Simulation summary

- amorphous Ga-Zn oxide (Ga:Zn = 1:2), O atom (bonded to 1 Ga and 3 Zn; 2.85 Å from the defect) at interstitial H (charge +1; as a hydroxyl; nearest metals Ga at 2.2 Å, Ga at 2.4 Å, Zn at 2.5 Å, Zn at 2.7 Å and Zn at 2.9 Å): LAK on r²SCAN geometries (remark: such values missed their lab check; a learned potential made the glass; the sign means little, as η is near 1) C_Q (e²qQ/h) of ¹⁷O 1.70 MHz
- a-In–Ga–Zn–O with cation ratio In:Ga:Zn = 2:3:1, O atom (bonded to 2 In and 2 Ga at 2.01 to 2.39 Å), defect-free, quenched sample 8: LAK on r²SCAN geometries (remark: such values missed their lab check; a learned potential made the glass; the sign means little, as η is near 1) C_Q (e²qQ/h) of ¹⁷O 2.05 MHz
- a-In–Ga–Zn–O with cation ratio In:Ga:Zn = 1:4:1, O atom (bonded to 2 Ga; to 2 Ga and 1 Zn without the defect; 1.56 Å from the defect) at interstitial H (charge +1; as a hydroxyl; nearest metals Ga at 2.3 Å, Ga at 2.4 Å, Zn at 2.5 Å, Zn at 2.6 Å and Ga at 3.1 Å): r2SCAN (remark: such values missed their lab check; a learned potential made the glass) C_Q (e²qQ/h) of ¹⁷O -4.44 MHz, quadrupolar asymmetry parameter η<sub>Q</sub> 0.86
- a-In–Ga–Zn–O with cation ratio In:Ga:Zn = 1:3:2, O atom (bonded to 2 Ga and 2 Zn; 3.33 Å from the defect) at interstitial H (charge -1; as a hydroxyl; nearest metals Ga at 2.4 Å, Zn at 2.5 Å, In at 2.6 Å, Zn at 2.8 Å and Zn at 2.8 Å): LAK on r²SCAN geometries (remark: such values missed their lab check; a learned potential made the glass; metals trap two of the electrons, and in HSE06 such forms are almost never as stable as charge +1) C_Q (e²qQ/h) of ¹⁷O -2.98 MHz
- a-In-Ga-O (cation ratio In:Ga = 3:1), O atom (bonded to 1 In and 1 Ga at 1.80 to 2.07 Å), defect-free, quenched sample 8: LAK on r²SCAN geometries (remark: such values missed their lab check; a learned potential made the glass) C_Q (e²qQ/h) of ¹⁷O -5.33 MHz
- a-In–Ga–Zn–O with cation ratio In:Ga:Zn = 10:1:1, O atom (bonded to 3 In and 1 Zn; 2.86 Å from the defect) at an O vacancy with one H 2.5 Å away (charge -1; as H on metal; the missing O was bonded to 2 In and 1 Ga; the metals nearest to the vacant site are In at 1.4 Å, Ga at 1.6 Å, In at 2.2 Å, In at 3.2 Å and In at 3.5 Å): HSE06 on r²SCAN geometries (remark: such values missed their lab check; a learned potential made the glass; metals trap two of the electrons, and in HSE06 such forms are almost never as stable as charge +1) C_Q (e²qQ/h) of ¹⁷O -1.85 MHz
- a-In–Ga–Zn–O with cation ratio In:Ga:Zn = 1:3:6, O atom (bonded to 2 Ga and 1 Zn; 2.87 Å from the defect) at an O vacancy holding one H (charge +1; as H on metal; the missing O was bonded to 2 Ga and 2 Zn; nearest metals Zn at 1.8 Å, Ga at 1.9 Å, Ga at 2.4 Å, Zn at 2.4 Å and Ga at 3.5 Å): HSE06 on r²SCAN geometries (remark: such values missed their lab check; a learned potential made the glass) C_Q (e²qQ/h) of ¹⁷O 6.00 MHz
- amorphous In-Ga oxide (In:Ga = 1:5), O atom (bonded to 3 Ga; 2.63 Å from the defect) at an O vacancy holding one H (charge +1; as H on metal; the missing O was bonded to 3 Ga; nearest metals Ga at 1.7 Å, Ga at 2.1 Å, Ga at 2.2 Å, Ga at 3.4 Å and Ga at 3.6 Å): HSE06 on r²SCAN geometries (remark: such values missed their lab check; a learned potential made the glass; the structure isn't a minimum in HSE06) C_Q (e²qQ/h) of ¹⁷O 5.90 MHz
- a-In-Ga-O (cation ratio In:Ga = 2:1), O atom (bonded to 4 In at 2.07 to 2.46 Å), defect-free, quenched sample 7: LAK on r²SCAN geometries (remark: such values missed their lab check; a learned potential made the glass) C_Q (e²qQ/h) of ¹⁷O 1.90 MHz
- amorphous Ga-Zn oxide (Ga:Zn = 5:1), O atom (bonded to 3 Ga; 3.06 Å from the defect) at an O vacancy with one H 2.4 Å away (charge -1; as H on metal; the missing O was bonded to 2 Ga and 1 Zn; the metals nearest to the vacant site are Ga at 1.5 Å, Zn at 1.7 Å, Ga at 2.1 Å, Ga at 2.6 Å and Ga at 2.9 Å): LAK on r²SCAN geometries (remark: such values missed their lab check; a learned potential made the glass; metals trap two of the electrons) C_Q (e²qQ/h) of ¹⁷O 5.26 MHz
- amorphous InGaZnO4, O atom (bonded to 2 Ga and 1 Zn; to 1 In, 1 Ga and 1 Zn without the defect; 3.65 Å from the defect) at an O vacancy holding two H (charge 0; as one H on metal and a hydroxyl; the missing O was bonded to 3 In; nearest metals In at 2.0 Å, In at 2.2 Å, In at 2.3 Å, Zn at 3.0 Å and In at 3.2 Å): LAK on r²SCAN geometries (remark: such values missed their lab check; a learned potential made the glass; includes a lasting rearrangement of the glass) C_Q (e²qQ/h) of ¹⁷O 4.27 MHz
- amorphous In-Ga oxide (In:Ga = 1:2), O atom (bonded to 3 Ga; to 1 In and 3 Ga without the defect; 2.57 Å from the defect) at interstitial H (charge -1; as H on metal; nearest metals Ga at 1.6 Å, In at 2.1 Å, Ga at 2.8 Å, Ga at 2.8 Å and Ga at 2.8 Å): r2SCAN (remark: such values missed their lab check; a learned potential made the glass; usually not the lowest form at this charge) C_Q (e²qQ/h) of ¹⁷O 4.10 MHz, quadrupolar asymmetry parameter η<sub>Q</sub> 0.41
- a-In–Ga–Zn–O with cation ratio In:Ga:Zn = 5:1:3, O atom (bonded to 2 In and 2 Zn; to 2 In and 1 Zn without the defect; 2.61 Å from the defect) at interstitial H (charge -1; as H on metal; nearest metals Zn at 1.7 Å, Zn at 1.9 Å, In at 2.3 Å, Ga at 2.4 Å and Zn at 3.1 Å): r2SCAN (remark: such values missed their lab check; a learned potential made the glass; usually not the lowest form at this charge) C_Q (e²qQ/h) of ¹⁷O 3.88 MHz, quadrupolar asymmetry parameter η<sub>Q</sub> 0.55
- amorphous In-Ga-Zn oxide (In:Ga:Zn = 2:1:1), O atom (bonded to 2 In, 1 Ga and 1 Zn; 2.60 Å from the defect) at an O vacancy holding one H (charge +1; as H on metal; the missing O was bonded to 1 In and 2 Ga; nearest metals Ga at 1.7 Å, Ga at 2.2 Å, In at 2.3 Å, In at 3.0 Å and Zn at 3.4 Å): LAK on r²SCAN geometries (remark: such values missed their lab check; a learned potential made the glass; the sign means little, as η is near 1) C_Q (e²qQ/h) of ¹⁷O -3.00 MHz
- a-In–Ga–Zn–O with cation ratio In:Ga:Zn = 1:1:4, O atom (bonded to 4 Zn; 3.49 Å from the defect) at an O vacancy holding one H (charge -1; as H on metal; the missing O was bonded to 1 In and 2 Zn; nearest metals Zn at 1.6 Å, Zn at 1.8 Å, In at 1.8 Å, Zn at 2.8 Å and In at 2.9 Å): r2SCAN (remark: such values missed their lab check; a learned potential made the glass; metals trap two of the electrons, and in HSE06 such forms are almost never as stable as charge +1) C_Q (e²qQ/h) of ¹⁷O 0.90 MHz, quadrupolar asymmetry parameter η<sub>Q</sub> 0.87
- amorphous Ga-Zn oxide (Ga:Zn = 2:1), O atom (bonded to 2 Ga and 1 Zn at 1.81 to 2.03 Å), defect-free, quenched sample 4: LAK on r²SCAN geometries (remark: such values missed their lab check; a learned potential made the glass) C_Q (e²qQ/h) of ¹⁷O 4.69 MHz
- a-In-Zn-O (cation ratio In:Zn = 1:5), O atom (bonded to 4 Zn; 2.83 Å from the defect) at an O vacancy with one H 4.0 Å away (charge -1; as H on metal; the missing O was bonded to 4 Zn; the metals nearest to the vacant site are In at 1.9 Å, Zn at 2.0 Å, Zn at 2.0 Å, Zn at 2.0 Å and In at 3.2 Å): LAK on r²SCAN geometries (remark: such values missed their lab check; a learned potential made the glass; it may ionize in a larger cell; metals trap two of the electrons, and in HSE06 such forms are almost never as stable as charge +1) C_Q (e²qQ/h) of ¹⁷O 2.24 MHz
- a-Ga-Zn-O (cation ratio Ga:Zn = 1:5), O atom (bonded to 4 Zn; 2.94 Å from the defect) at interstitial H (charge -1; as a hydroxyl; nearest metals Zn at 2.3 Å, Zn at 2.3 Å, Ga at 2.4 Å, Zn at 2.4 Å and Zn at 2.6 Å): r2SCAN (remark: such values missed their lab check; a learned potential made the glass; it may ionize in a larger cell; metals trap two of the electrons, and in HSE06 such forms are almost never as stable as charge +1) C_Q (e²qQ/h) of ¹⁷O 2.76 MHz, quadrupolar asymmetry parameter η<sub>Q</sub> 0.89
- a-In–Ga–Zn–O with cation ratio In:Ga:Zn = 3:2:1, O atom (bonded to 2 In and 2 Zn; 3.81 Å from the defect) at an O vacancy holding one H (charge +1; as H on metal; the missing O was bonded to 2 In, 1 Ga and 1 Zn; nearest metals In at 2.0 Å, In at 2.1 Å, Ga at 2.7 Å, Zn at 2.9 Å and Zn at 3.0 Å): HSE06 on r²SCAN geometries (remark: such values missed their lab check; a learned potential made the glass) C_Q (e²qQ/h) of ¹⁷O 2.35 MHz
- a-In-Zn-O (cation ratio In:Zn = 2:1), O atom (bonded to 2 In and 2 Zn; 2.97 Å from the defect) at interstitial H (charge -1; as H on metal; nearest metals In at 1.8 Å, In at 1.9 Å, Zn at 2.9 Å, In at 3.0 Å and In at 3.2 Å): r2SCAN (remark: such values missed their lab check; a learned potential made the glass; usually not the lowest form at this charge) C_Q (e²qQ/h) of ¹⁷O -2.26 MHz, quadrupolar asymmetry parameter η<sub>Q</sub> 0.47
- a-In–Ga–Zn–O with cation ratio In:Ga:Zn = 2:1:3, O atom (neighbours Zn at 1.98 Å (which has 4 O), Ga at 2.05 Å (4 O), In at 2.12 Å (6 O), Zn at 2.13 Å (5 O); 2.41 Å from the defect) at interstitial H (charge -1; as H on metal; nearest metals Ga at 1.6 Å, In at 1.9 Å, Zn at 2.7 Å, Zn at 3.0 Å and Ga at 3.2 Å): LAK on r²SCAN geometries (remark: such values missed their lab check; a learned potential made the glass; usually not the lowest form at this charge) C_Q (e²qQ/h) of ¹⁷O 3.81 MHz, quadrupolar asymmetry parameter η<sub>Q</sub> 0.27
- a-In-Zn-O (cation ratio In:Zn = 1:3), O atom (bonded to 1 In and 3 Zn; 3.05 Å from the defect) at an O vacancy holding two H (charge +2; as one H on metal and a hydroxyl; the missing O was bonded to 4 Zn; nearest metals Zn at 1.9 Å, Zn at 1.9 Å, Zn at 2.1 Å, Zn at 3.2 Å and Zn at 3.4 Å): r2SCAN (remark: such values missed their lab check; a learned potential made the glass) C_Q (e²qQ/h) of ¹⁷O 2.53 MHz, quadrupolar asymmetry parameter η<sub>Q</sub> 0.71
- a-In–Ga–Zn–O with cation ratio In:Ga:Zn = 1:2:1, O atom (bonded to 1 In and 2 Ga; 3.86 Å from the defect) at an O vacancy with one H 2.4 Å away (charge -1; as H on metal; the missing O was bonded to 3 Ga; the metals nearest to the vacant site are Ga at 1.4 Å, Zn at 2.0 Å, Ga at 2.3 Å, Zn at 3.0 Å and Ga at 3.2 Å): HSE06 on r²SCAN geometries (remark: such values missed their lab check; a learned potential made the glass; metals trap two of the electrons, and in HSE06 such forms are almost never as stable as charge +1) C_Q (e²qQ/h) of ¹⁷O 5.95 MHz
- amorphous In-Ga-Zn oxide (In:Ga:Zn = 2:1:2), O atom (bonded to 3 In and 1 Zn at 2.07 to 2.20 Å), defect-free, quenched sample 5: r²SCAN with semicore states (remark: such values missed their lab check; a learned potential made the glass) C_Q (e²qQ/h) of ¹⁷O -2.90 MHz